Simulation summary

Calculations on the reaction O-AlH2(NMe3)* + H2O → O-AlH(OH)(NMe3)* + H2 (co-reactant's ligand exchange; following O-H* + AlH3(NMe3) → O-AlH2(NMe3)* + H2; the grafted Al is bonded to one O of the surface) on hydroxylated α-cristobalite SiO2(101) (single silanols, 4.9 OH/nm²) (simulation cell of area 1.63 nm²) with RPBE//r2SCAN+rVV10 (remark: not checked against measurements) yield an adsorption energy before reaction (negative if bound) of -0.40 eV, a reaction energy (from the separated reactants to the separated products) of -1.20 eV, a reaction energy (from the separated reactants to the adsorbed products, before desorption) of -1.16 eV and a desorption energy of the gaseous product of -0.04 eV. Calculations on a surface Hf atom (bonded to 6 O, and to O of the adsorbate; 1.9 Å below the adsorbate-free surface's top heavy atom) beside the adsorbed product of the step O-W(NtBu)2(NMe2)* + H2O → O-W(NtBu)2(OH)* + HNMe2 (earlier: W(NtBu)2(NMe2)2 binds at O-H and loses NMe2 as HNMe2) on hydroxylated monoclinic HfO2(-111), with 2.3 terminal OH and 2.3 bridging OH per nm² (coverage 0.76 per nm²) with HSE06 ΔSCF on r2SCAN+rVV10 geometries (remark: its lab check passed, but had no case like this; its calibration, in a metal, may not carry over; the product may have lower forms; less sure for a transition metal in a compound) yield a core-level Hf 4f7/2 binding energy (from the vacuum level of the adsorbate-free surface, calibrated to one measured line) of 21.27 eV.